At the CCSD(T)//ωB97X-D3(BJ) level, the H-loss channel forming AsBr⁻ in DEA to gaseous AsHBr (remark: not checked against measurements) shows a thermochemical onset at 0 K of 1.34 eV. According to CCSD(T)//ωB97X-D3(BJ), the gas-phase dissociative electron attachment e⁻ + Zn(vinyl)2 → Zn(vinyl) + C2H3⁻ (remark: not checked against measurements) has a thermochemical onset at 0 K of 2.96 eV.